Calculations on a film of Ag(001) on InTaO4(010) (wolframite type) with r2SCAN+rVV10 with HSE06 band edges yield an n-type SBH of 2.09 eV.
With r2SCAN with HSE06 band edges, we obtain for a Pt3Si/4H-SiC(0001) Schottky contact (remark: this method failed its lab check) an n-type SBH of 1.82 eV and a p-type SBH of 1.31 eV.